[r2SCAN with HSE06 band edges] B-Ta2O5, Fe_i defect (remark: further charges may be stable): unpaired electron count at charge +3 = 5, unpaired electron count at charge +2 = 4, unpaired electron count at charge +1 = 3, unpaired electron count at charge 0 = 2